Simulation summary

Q: What does PBEsol + Landauer transport give for Zn at the Σ11 (332)[1-10] symmetric tilt grain boundary in fcc Cu (substituting for Cu, 3.34 solute atoms per nm²) (remark: the same calculation in r2SCAN missed its lab check on pure metals' clean boundaries; may not be converged)?
A: The excess specific resistance relative to the clean boundary is 0.003 fΩ m², the AR is 0.184 fΩ m², the average reflection probability R is 17.1 % and the Landauer–Büttiker conductance per unit area is 0.9297 ×10¹⁵ S/m².